Crystal & System & Functional & Remark & Overall reaction energy from the free gas molecule and guest-free glass to the product (negative if downhill) [eV] \\
\hline
Si₃₆F₈O₆₈ model of FSG (SiOF) containing 7 atom % F & reaction Si-O + H2 → Si-H + H-O of one molecule with one Si-O bond, mean over 3 typical bonds & r²SCAN+rVV10 & this method missed its lab check on reaction energies; the glass is a bond-switching model & 1.21 \\